Simulation summary

Q: What does HSE06 hybrid DFT give for alpha-neodymium(III) sulfide?
A: The lattice thermal conductivity along a at 300 K by the Boltzmann equation in HSE06 is 2.34 W/(m K), the lattice thermal conductivity along b at 300 K by the Boltzmann equation in HSE06 is 3.72 W/(m K), the lattice thermal conductivity along c at 300 K by the Boltzmann equation in HSE06 is 1.78 W/(m K), the free path beyond which half of the heat is carried at 300 K by the Boltzmann equation in HSE06 is 22.8 nm, the mean lattice thermal conductivity with one isotope of each element at 300 K by the Boltzmann equation in HSE06 is 2.64 W/(m K) and the share of the heat-carrying phonons' scattering that is by four-phonon collisions at 300 K by the Boltzmann equation in HSE06 is 4.5 %.
Experiment gives it a thermal conductivity of 2.26 W/(m K) (α, 300 K, approximate).

Q: What does r2SCAN+D4 give for Ta3Te2 (space group I4/mmm)?
A: The net moment is 0.0 μB per atom.

Q: What does PET-OMAD, anharmonic (SCPH), static frequency at 300 K, on a structure that the potential relaxed and DFT didn't give for Cu4HfTe4 (space group I-42m) (temperature: 300)?
A: The static frequency of the lowest optical mode at Γ at 300 K by SCPH in a learned potential is 54 cm⁻¹.

Q: What does strained cells' stresses (r2SCAN) give for half-Heusler ScRhTe (temperature: 600, bands: hse06, carriers: holes, doping: 19)?
A: The longitudinal modulus, as AMSET was given it is 190 GPa.

Q: What does r2SCAN meta-GGA give for the (10-14) surface of VFe3Si2 (space group P-3m1)?
A: The surface energy is 2.1 J/m².

Q: What does rev-vdW-DF2 give for BaSrZn (space group P4/nmm)?
A: The volume is 39 Å³ per atom.

Q: What does PET-MAD, anharmonic (SCPH), on a structure that the potential relaxed and DFT didn't give for RbPt4Sn12 (space group Im-3) (temperature: 300)?
A: The lowest static frequency in the superlattice at 300 K by SCPH in a learned potential is 23 cm⁻¹, the static frequency of the softest mode that doubles the cell at 300 K by SCPH in a learned potential is 32 cm⁻¹, the anharmonicity σ, with zero-point motion, at 300 K by SCPH in a learned potential is 0.25, the vibrational free energy at 300 K by SCPH in a learned potential is -56.9 meV per atom, the temperature from which it is stable by SCPH in a learned potential is 0.0 K and the anharmonicity σ, without zero-point motion, at 300 K by SCPH in a learned potential is 0.25.

Q: What does r2SCAN+rVV10 give for SnGe2As3 (space group C2/m)?
A: The volume is 25 Å³ per atom.

Task: estimate the r2SCAN meta-GGA result for BiTiNbO6 (space group P1).
Answer: lattice thermal conductivity in its best direction at 300 K by the Boltzmann equation in r2SCAN 3.23 W/(m K)

Task: estimate the r2SCAN+rVV10 result for melilite-type Sm2Be2GeO7.
Answer: energy of formation -3.2 eV per atom

Task: estimate the r2SCAN meta-GGA result for LaRh6Si4 (space group P-6m2).
Answer: resistivity at 300 K of a square wire 8 nm wide in r2SCAN, with any correction for spin-orbit coupling 37.8 μΩ cm, Drude lifetime of the electrons at 300 K in r2SCAN, with any correction for spin-orbit coupling 19.3 fs, phonon-limited resistivity at 77 K by Ziman's formula in r2SCAN, with any correction for spin-orbit coupling 2.68 μΩ cm, plasma energy in r2SCAN, with any correction for spin-orbit coupling 3.43 eV, rise of the phonon-limited resistivity with temperature at 300 K in r2SCAN, with any correction for spin-orbit coupling 0.383 % per K and ratio of the highest to the lowest resistivity by direction in r2SCAN, with any correction for spin-orbit coupling 1.24

Task: estimate the r2SCAN+rVV10 result for ordered Cd0.8Zn0.2Se (space group R3m).
Answer: lattice thermal conductivity in its best direction at 300 K by the Boltzmann equation in r2SCAN 4.22 W/(m K)

Task: estimate the r2SCAN meta-GGA result for Ag2MnSiS4 (space group I-4) (remark: without LO-TO splitting).
Answer: top optical phonon 492 cm⁻¹

Q: What does ensemble Monte Carlo (on r2SCAN's valleys corrected by HSE06) give for rhodium diarsenide (space group P21/c) (remark: still rising where the simulation ends)?
A: The maximum drift velocity of electrons is 0.35 10⁷ cm/s.

Q: What does r2SCAN meta-GGA give for Li2In2SiS6 (space group Cc)?
A: The shear modulus is 19 GPa and the Young's modulus is 47 GPa.

Q: What does r2SCAN+U give for Na4Fe(P3O9)2·4H2O (space group P-1)?
A: The volume is 11 Å³ per atom.